Calculated properties

Compound; Space group; Method; Result
K2Na2NbW3O12; Pmm2; r2SCAN+U; "Bader partial charge averaged over K sites 0.84 e; Bader partial charge averaged over Na sites 0.91 e; Bader partial charge averaged over Nb sites 2.82 e; Bader partial charge averaged over W sites 2.90 e; Bader partial charge averaged over O sites -1.25 e"
F10Rb4Zn3; No. 139; DFT-r2SCAN; "average Bader volume per Rb atom 23.0 Å³; average Bader volume per Zn atom 8.5 Å³; average Bader volume per F atom 13.7 Å³"
AuCu2Ti3; No. 99; DFT-r2SCAN; ΔH_f -0.19 eV per atom
Ba2In6Ir; No. 164; DFT-r2SCAN; "interband imaginary permittivity ε″ at 3 eV 11; interband imaginary permittivity ε″ at 5 eV 5.3"
GaLa3Ru; No. 62; DFT-r2SCAN; average volume per atom 28.3 Å^3/atom
NaPaP2; R-3m; r2SCAN shifted to the HSE06 gap; "long-wavelength refractive index 3.20; electronic dielectric constant 10.2; refractive index at a wavelength of 589 nm 4.62; optical birefringence (λ → ∞) 0.618; birefringence (λ = 589 nm) 1.073; absorption threshold for vertical transitions at α = 1 μm⁻¹ 2.05 eV"
Pd7Ti3; No. 12; DFT-r2SCAN; density of electronic states at ε_F 0.56 per eV per atom
Ga3Y3Zn; No. 12; DFT-r2SCAN; "shear modulus 53.8 GPa; E-modulus 130 GPa; Poisson's ratio σ 0.21; ρ 5.82 g/cc; bulk modulus −V(∂P/∂V) 75.6 GPa; universal anisotropy 0.14"
Se3Zr2; No. 15; DFT-r2SCAN; "Bader partial charge averaged over Zr sites 1.82 e; Bader partial charge averaged over Se sites -1.21 e"
Ti2RhZn; P4/mmm; DFT-r2SCAN; "L* (CIELAB colour) 77; CIE a* 3; yellowness (b*) 8; CIELAB chroma C* 8"
La6CoCl10; P-1; r2SCAN+rVV10; "hole effective mass along a direction 10° from [1−11] 11 m0; hole effective mass along a direction 22° from [111] 16 m0; hole effective mass along a direction 9° from [1−1−1] 27 m0"
Co2MgS4; No. 227; r2SCAN + spin-orbit coupling; band gap E_g including spin-orbit coupling (r2SCAN) 1.14 eV